Formula	Space group	Functional	Result
monoclinic Hg$_{3}$AsI$_{3}$	Pm	r2SCAN+rVV10	volume 34.9 Å³/atom
orthorhombic K$_{3}$B$_{5}$O$_{8}$(OH)$_{2}$	Fdd2	r2SCAN shifted to the HSE06 gap	refractive index at 589 nm (along a) 1.48; refractive index at 589 nm (along b) 1.53; refractive index at 589 nm (along c) 1.52
monoclinic SrCa$_{2}$SnSe$_{4}$ (strontium calcium tin selenide)	P2/m	HSE06	calculated band gap 2.31 eV
monoclinic Fe$_{6}$OF$_{11}$	Cm	r2SCAN+U	net moment 0.00 μB/atom